Computed values

[r2SCAN on HSE06 geometries] rock salt MgO, N at the O position paired with Na at the Mg position, charge 0, spin 1, about C2v symmetry, nucleus: Mg with 5 O at 2.02 to 2.12 Å and 1 N at 2.22 Å, 2.22 Å from the atom with the most spin, mean of 4 alike (remark: the isotropic part lacks core polarization): isotropic ²⁵Mg hyperfine coupling a = 1.89 MHz, axial ²⁵Mg hyperfine coupling b (A∥ = a + 2b) = -0.45 MHz